Crystal & Space group & System & Functional & Remark & Result \\
\hline
Sc2SeTe2 & - & atomically thin sheet & WC & - & VBM depth below vacuum 5.32 eV \\
vacancy-ordered double perovskite PtCs2Br6 & - & vanadium substituting for Pt, sublattice concentration 1/4 & GGA-PBEsol & - & net spin magnetisation per cell 0.997 μB; maximum spin magnetic moment on a single atom 1.069 μB \\
monoclinic CdMg5O6 & C2/m & - & MACE-MPA-0+D3(BJ) (machine-learned potential) & - & formation energy from the elements -2.63 eV atom⁻¹ \\
tetragonal YOF (100) & P4/nmm & 9.5 Å thick film & r²SCAN & - & VBM depth below vacuum 5.07 eV \\
PdAuSn2 & P-3m1 & (10-10) surface, 3.7 Å film & GGA-PBE & - & average nearest-neighbor distance 2.714 angstrom; film thickness (nucleus to nucleus) 1.978 angstrom; separation of the closest pair of atoms 2.693 angstrom \\
cubic Si3Ge5 & P-43m & - & GW (G0W0 from PBE) & - & computed energy gap 0.94 eV \\
ZrPI & - & Te substituting for I in a sheet, 25% Te & r²SCAN & doubtful & work function 6.63 eV \\
tetragonal InNaTe2 (101) & I4/mcm & 5.4 Å thick film & GGA-PBE & - & VBM depth below vacuum 4.27 eV \\